Crystal	Space group	System	Method	Remark	Result
Sc3SnO	C2/m	Bi substituting for Sn, 1 in 6	DFT-PBEsol	-	density of states within about 0.4 eV of the Fermi energy 0.857 states/eV per atom
TiIrGe	P-6m2	-	optB88-vdW	-	density of states within about 0.4 eV of the Fermi energy 0.650 states/eV per atom
Ga2La4Ru	P1, No. 1	-	DFT-PBEsol	-	density of states within about 0.4 eV of the Fermi energy 0.889 states/eV per atom
CNbV	P3m1, No. 156	sulfur on the carbon site (next to 6 V), substitution level 1/12	rev-vdW-DF2	-	density of states within about 0.4 eV of the Fermi energy 0.623 states/eV per atom
Fe9O10	P-1, No. 2	neutral oxygen vacancy (site 3 of 5), 38-atom supercell	DFT-PBEsol	not the ground state	density of states within about 0.4 eV of the Fermi energy 0.700 states/eV per atom; spin polarization near the Fermi level -49.81 %; total magnetic moment per cell 73.17 μ_B; largest atomic spin magnetic moment 3.615 μ_B
Ta2CrCo3	R-3m	Ni substituting for Co, 1 in 12	hybrid DFT (HSE06)	-	density of states within about 0.4 eV of the Fermi energy 0.600 states/eV per atom
ordered NbMnNiAl0.25Ga0.75	P-43m, No. 215	-	hybrid DFT (HSE06)	-	density of states within about 0.4 eV of the Fermi energy 0.523 states/eV per atom
Al16Pt7Ti6	Fm-3m, No. 225	silver on the platinum site (site 1 of 2), substitution level 1/7	DFT-PBEsol	-	density of states within about 0.4 eV of the Fermi energy 0.366 states/eV per atom
1T-titanium(IV) telluride	P-3m1, No. 164	bismuth on the tellurium site, substitution level 1/18	DFT (LDA)	-	density of states within about 0.4 eV of the Fermi energy 0.576 states/eV per atom
NiPdIr4Si4	C2/m	-	BEEF-vdW	-	density of states within about 0.4 eV of the Fermi energy 0.463 states/eV per atom; NiIr2Si2–PdIr2Si2 mixing energy (P-3m1 endmembers as reference) 7.316 meV/atom
L21 AlCu2Hf	-	-	DFT (r2SCAN)	-	density of states within about 0.4 eV of the Fermi energy 0.282 states/eV per atom
Ag2Ba4Mg	P6_3/mmc, No. 194	-	hybrid DFT (HSE06)	-	density of states within about 0.4 eV of the Fermi energy 0.816 states/eV per atom
BaCu2Ge	C2/m, No. 12	-	DFT (r2SCAN)	-	density of states within about 0.4 eV of the Fermi energy 0.386 states/eV per atom
Co4NiCu2	R3m	Ir substituting for Co (next to 6 Co, 3 Cu and 3 Ni), 6.25% Ir	DFT-PBEsol	-	density of states within about 0.4 eV of the Fermi energy 1.028 states/eV per atom; spin polarization near the Fermi level -56.66 %; total magnetic moment per cell 26.45 μ_B; largest atomic spin magnetic moment 1.674 μ_B
Al3La2Zn5	P-4m2, No. 115	neutral helium at an interstitial site, 30-atom supercell	DFT (r2SCAN)	-	density of states within about 0.4 eV of the Fermi energy 0.358 states/eV per atom
RuPt	R-3m	-	BEEF-vdW	-	density of states within about 0.4 eV of the Fermi energy 1.315 states/eV per atom
S8Sn3Ta	C2/m, No. 12	arsenic on the sulfur site (site 3 of 4), substitution level 1/24	r2SCAN+D3(BJ)	-	density of states within about 0.4 eV of the Fermi energy 0.158 states/eV per atom
Al3Ge2La3Rh	P31m, No. 157	neutral lanthanum vacancy, 27-atom supercell	hybrid DFT (HSE06)	-	density of states within about 0.4 eV of the Fermi energy 0.288 states/eV per atom
MgPdSr	Pnma, No. 62	-	r2SCAN+D3(BJ)-ATM	-	density of states within about 0.4 eV of the Fermi energy 0.418 states/eV per atom
ordered Si0.5Ge0.3125Sn0.1875	Cm, No. 8	-	DFT-PBEsol	doubtful: it relaxed to a cell whose proportions differ from the given one's by over 8%	density of states within about 0.4 eV of the Fermi energy 0.126 states/eV per atom
HfNbZn8Zr2	Cm, No. 8	-	DFT (r2SCAN)	-	density of states within about 0.4 eV of the Fermi energy 0.860 states/eV per atom
niobium(II) sulfide	P-3m1, No. 164	-	HSE03	-	density of states within about 0.4 eV of the Fermi energy 0.531 states/eV per atom
Al8Cu4U	I4/mmm, No. 139	iron on the copper site, substitution level 1/8	TM	-	density of states within about 0.4 eV of the Fermi energy 0.500 states/eV per atom; spin polarization near the Fermi level 37.95 %; total magnetic moment per cell 5.026 μ_B; largest atomic spin magnetic moment 2.329 μ_B
VNi12Ga3	P4/mmm	Zn substituting for Ni (site 2 of 5), 4.17% Zn	DFT-PBEsol	doubtful	density of states within about 0.4 eV of the Fermi energy 0.816 states/eV per atom; total magnetic moment per cell 0.000 μ_B; largest atomic spin magnetic moment 0.000 μ_B
MgRuCoSi	F-43m	neutral Co-on-Ru antisite, 32-atom cell	DFT (LDA)	-	density of states within about 0.4 eV of the Fermi energy 0.611 states/eV per atom
LaMgNi2P2	P-3m1, No. 164	aluminum on the magnesium site, substitution level 1/4	r2SCAN+SOC	-	density of states within about 0.4 eV of the Fermi energy 0.393 states/eV per atom
SnSi4C2Ge3	Cm	neutral C interstitial, 30-atom cell	DFT (r2SCAN)	-	density of states within about 0.4 eV of the Fermi energy 0.131 states/eV per atom
C4TaTi3	Cmmm, No. 65	neutral titanium vacancy (site 1 of 2), 32-atom supercell	DFT (r2SCAN)	-	density of states within about 0.4 eV of the Fermi energy 0.236 states/eV per atom
CuGeTa	Pnma, No. 62	-	DFT (r2SCAN)	-	density of states within about 0.4 eV of the Fermi energy 0.209 states/eV per atom
CN2O2Yb2	P-3m1, No. 164	-	DFT-PBEsol	-	density of states within about 0.4 eV of the Fermi energy 3.234 states/eV per atom
AlCaPtSr	R3m, No. 160	gold on the platinum site, 25% Au-doped	DFT-PBEsol	-	density of states within about 0.4 eV of the Fermi energy 0.789 states/eV per atom
Ba4Ir2O9	P-3m1	-	DFT (LDA)	-	density of states within about 0.4 eV of the Fermi energy 0.560 states/eV per atom; spin polarization near the Fermi level -6.27 %; largest atomic spin magnetic moment 0.859 μ_B